DFT results

HSE06@PBE run on ZnGaAlS4 (I-4), at 1 GPa finished: theoretical minimum direct band gap = 4.087 eV
PBE0@PBE run on Sn2GeSiO8 (I-4) finished: theoretical minimum direct band gap = 4.163 eV
HSE06 run on Te2SeSO8 (Cm), -2.4% uniaxial strain along [100], other dimensions held finished: theoretical minimum direct band gap = 4.449 eV, energy relative to the unstrained structure = 2.850 meV/atom, σ (uniaxial, tension positive) = -2.082 GPa
GW (G₀W₀@r2SCAN) run on C4H5NO4S (P-1), biaxial ε∥ = +2%, (100) plane finished: theoretical minimum direct band gap = 6.660 eV
DD-RSH-CAM run on C12H12N2Te2 (P-1), +2.4% [001] uniaxial strain finished: theoretical minimum direct band gap = 3.117 eV
PBEsol run on ordered Hf0.25Zr0.75Se2 (P-4m2) finished: theoretical minimum direct band gap = 0.257 eV
HSEsol run on LuY3La2O9 (P3m1) finished: theoretical minimum direct band gap = 5.425 eV
HSEsol run on TiCu2MgSe4 (I-4) finished: theoretical minimum direct band gap = 2.247 eV